First-principles data

Ru(0001) with one hcp-bound O atom per four top-layer Ru atoms (2×2 periodicity), surface Ru atom (bonded to O and 9 Ru, and to N of the adsorbate; 0.9 Å below the adsorbate-free surface's top heavy atom) beside intact adsorbed ZrCp(NMe2)3, adsorbed at a surface density of 0.99 × 10¹⁴ per cm² | PBEsol ΔSCF on r2SCAN+rVV10 geometries (remark: its lab check passed, but had no case like this) | core-level Ru 3d5/2 binding energy (from the Fermi level, calibrated to one measured line) 280.14 eV | core-level Ru 3d5/2 binding-energy shift (relative to the substrate's own line) 0.15 eV
pristine RuAl (110) facet, surface Ru atom (bonded to H, 6 Al and 4 Ru, and to C of the adsorbate; level with the adsorbate-free surface's top heavy atom) beside reacted Sn(NMe2)4 (split into C6H18N3Sn (on Al and Ru) and C2H6N (on Al and Ru)), adsorbed at a surface density of 1.00 × 10¹⁴ per cm² | PBEsol ΔSCF on r2SCAN+rVV10 geometries (remark: its lab check passed, but had no case like this; its calibration, in a metal, may not carry over; other products may be lower) | core-level Ru 3d5/2 binding energy (from the Fermi level, calibrated to one measured line) 278.61 eV